DFT results

Task: estimate the HSE06-D3(BJ)//r2SCAN+rVV10 result for the ligand transfer F* + HI → I* + HF, which hands I to a top Ga atom (originally bonded to 5 F) on GaF<sub>3</sub>(01-12) surface at its five-coordinated site (2.01 nm² cell) (remark: not checked against measurements).
Answer: adsorption energy of the unreacted molecule (negative = exothermic) -0.90 eV, reaction energy from the separated reactants to the adsorbed products, before desorption -0.16 eV and net reaction energy including product desorption, relative to the separated reactants, for the lowest-energy surface form found -0.49 eV

Q: What does rev-vdW-DF2 give for Si3H8 adsorbed on Si-terminated NbSi2(10-12) precovered with 9.1 Cl per nm² (1.53 nm² cell) (remark: this method missed its lab check on clean surfaces; the surface itself rearranges; an adsorbed state may be short-lived; it may split as it lands; the layer has a lower arrangement that the search missed; the search may have missed a lower arrangement of the layer; may include a further rebuilding of the surface; it binds differently on the clean surface)?
A: The change in adsorption energy relative to the clean surface (positive = weaker binding) is 1.02 eV.

Task: estimate the r2SCAN ΔSCF on r2SCAN+rVV10 geometries result for an N atom (bonded to 2 C and Ta; one of 3 alike) of intact adsorbed Ta(NMe2)5 on bare β-Si3N4(0001) (coverage 0.67 per nm²) (remark: not checked against measurements; the surface is metastable, as it has a lower form; at best metastable, as a reacted form is lower).
Answer: N 1s binding energy shift with respect to N bonded to 2 C and Ta in gaseous pentakis(dimethylamido)tantalum, average of 5 such atoms 1.24 eV, N 1s ΔE<sub>i</sub>, initial-state part, relative to N bonded to 2 C and Ta in gaseous Ta(NMe2)5, averaged over 5 such atoms 2.38 eV and relaxation contribution to the N 1s BE shift relative to N bonded to 2 C and Ta in the free Ta(NMe2)5 molecule, a mean over 5 such atoms -1.14 eV

Task: estimate the r²SCAN result for Ta replacing Al in wurtzite AlN (net spin 2 μB at charge 0 and 3 μB at charge -1) (remark: this method missed its lab check).
Answer: (0/-1) thermodynamic transition level above the valence band edge 4.61 eV and (0/-1) thermodynamic transition level below the conduction band edge 0.29 eV